DFT results

According to LDA on r2SCAN+rVV10 geometries, an unsupported (101) nanosheet comprising 8 cationic layers of orthorhombic Pca21-HfO2 (polar axis c, with 1 H2O taken up on each face per 36 Å² cell) (remark: not checked against measurements) has a bulk energy of the parent phase with respect to monoclinic P21/c bulk of 48.6 meV per cation.